Crystal, Space group, System, Functional, Remark, Result
Cs3H2F, P-3m1, "neutral interstitial Li atom, periodic cell with 24 atoms", RS-DDH, -, theoretical gap between filled and empty levels 0.000 eV
AuRb4Br3, Cmmm, "neutral interstitial Br, periodic cell with 32 atoms", RS-DDH, -, theoretical gap between filled and empty levels 2.582 eV; net spin moment of the cell 1 μB; largest spin moment on one atom 0.173 μB
silver tetrathioarsenate (Ag3AsS4), Pmn21, "Zn at the As position, substitution level 1/4", PBEsol, -, theoretical gap between filled and empty levels 0.000 eV
HfCrCN, Cm, "neutral N-site vacancy, periodic cell with 32 atoms", HSEsol, "doubtful: the moment doesn't fit the electron count, so bands are partly filled on this k-mesh", theoretical gap between filled and empty levels 0.000 eV; net spin moment of the cell 5.5 μB; largest spin moment on one atom 2.738 μB
barium bismuth oxide (BaBiO3), R3, "Se at the Bi position (site 2 of 2), substitution level 1/8", r2SCAN, doubtful: two programs disagree under PBEsol, theoretical gap between filled and empty levels 0.443 eV
In2S2Se, -, "Sb at the Se position in a sheet, 11.1% Sb-doped", PBEsol+D3, "doubtful: the moment doesn't fit the electron count, so bands are partly filled on this k-mesh", theoretical gap between filled and empty levels 0.000 eV
tavorite VPO4F, -, -, HSE06, -, theoretical gap between filled and empty levels 2.834 eV; largest spin moment on one atom 0.995 μB
NbNa3Se4, I-43m, "neutral antisite Nb on the Na sublattice, periodic cell with 32 atoms", DD-r²SCANH, -, theoretical gap between filled and empty levels 0.669 eV; net spin moment of the cell 2 μB; largest spin moment on one atom 1.260 μB
MnCr2GeS6, R3, "neutral Cu interstitial, 30-atom cell", HSE06, -, theoretical gap between filled and empty levels 0.000 eV; net spin moment of the cell 32 μB; largest spin moment on one atom 4.435 μB
Bi2ZnO6, P-31m, "neutral interstitial Bi, periodic cell with 27 atoms", SOGGA, "doubtful: the cells may differ in a second way, such as a distortion that only some of them made, so their differences needn't come from the stated change", theoretical gap between filled and empty levels 0.000 eV
Sn2BaTe3, Pmc21, "neutral antisite Sn on the Te sublattice (next to 2 Ba and 4 Sn), periodic cell with 24 atoms", MS1, -, theoretical gap between filled and empty levels 0.000 eV
SiGe, P63mc, -, PBEsol, -, theoretical gap between filled and empty levels 0.177 eV
iron diindium tetrasulfide (FeIn2S4), I-42m, "neutral interstitial S, periodic cell with 35 atoms", HSE06, -, theoretical gap between filled and empty levels 1.335 eV; net spin moment of the cell 20 μB; largest spin moment on one atom 3.500 μB
ZnCdMg2Se4, P3m1, "Sb at the Cd position, substitution level 1/4", HISS, -, theoretical gap between filled and empty levels 0.579 eV; net spin moment of the cell 1 μB; largest spin moment on one atom 0.375 μB
Y4Ge7, P21, "neutral Ge-site vacancy (site 1 of 4), periodic cell with 44 atoms", r2SCAN, -, theoretical gap between filled and empty levels 0.000 eV
Ga9NAs8, P31m, "neutral Ga-site vacancy (site 3 of 4), periodic cell with 36 atoms", HSE06, -, theoretical gap between filled and empty levels 0.000 eV
Mg2PN3, Cmc21, "Pd substituting for Mg, 1 in 12", r²SCAN+rVV10, -, theoretical gap between filled and empty levels 1.375 eV
Ga4TeSe3, Pmn21, "Br at the Te position, substitution level 1/4", LDA, -, theoretical gap between filled and empty levels 0.000 eV
tantalum monophosphide (TaP), I41md, "Mn at the Ta position, substitution level 1/18", HSE06, "doubtful: the moment doesn't fit the electron count, so bands are partly filled on this k-mesh", theoretical gap between filled and empty levels 0.000 eV; net spin moment of the cell 2.5 μB; largest spin moment on one atom 3.856 μB
Ga5AlP5Sb, Pmm2, "neutral Ga-on-P antisite (site 2 of 5), 24-atom cell", HSE03, -, theoretical gap between filled and empty levels 0.000 eV; largest spin moment on one atom 0.001 μB
PbHgNaSb, F-43m, -, r²SCAN+rVV10, -, theoretical gap between filled and empty levels 0.091 eV
zinc metasilicate (ZnSiO3), Ibam, "As at the Zn position, substitution level 1/8", DD-r²SCANH, -, theoretical gap between filled and empty levels 4.484 eV; net spin moment of the cell 1 μB; largest spin moment on one atom 0.319 μB
Cd2GeAs4, Pnma, "Pb at the Cd position, substitution level 1/8", mBEEF, -, theoretical gap between filled and empty levels 0.120 eV
RbB2NbO6, Pmn21, "Mo substituting for Nb, 1 in 4", HSE06, -, theoretical gap between filled and empty levels 2.327 eV; net spin moment of the cell 1 μB; largest spin moment on one atom 0.865 μB
AlGa5As3Sb3, P3m1, "neutral antisite Al on the Sb sublattice (next to 1 Al and 3 Ga), periodic cell with 48 atoms", HSE06, -, theoretical gap between filled and empty levels 0.000 eV
cadmium diarsenide (CdAs2), I4122, "Br at the As position, substitution level 1/16", PBEsol+D3(BJ), -, theoretical gap between filled and empty levels 0.000 eV
Al2NP, R3m, "C at the N position, substitution level 1/7", rev-vdW-DF2, -, theoretical gap between filled and empty levels 0.000 eV
Ruddlesden–Popper Mn2Ca3O7, Cmc21, "Cr at the Mn position, substitution level 1/8", HSE06, not the ground state, theoretical gap between filled and empty levels 1.746 eV; net spin moment of the cell 23 μB; largest spin moment on one atom 2.694 μB
Ga3AlP3Sb, P3m1, -, HSE06, -, theoretical gap between filled and empty levels 0.074 eV
Cd4HgS4Se, P1, "As substituting for S (site 4 of 4), 1 in 16", HSE06, "doubtful: a missing or small moment may come from starting with too little spin, or none", theoretical gap between filled and empty levels 0.000 eV
TaIrCoAl, R3m, "Ge substituting for Al, 1 in 8", PBEsol, -, theoretical gap between filled and empty levels 0.000 eV
SnTiSe4, P-3m1, "Sb at the Sn position, substitution level 1/6", HSE06+D3(BJ), -, theoretical gap between filled and empty levels 0.000 eV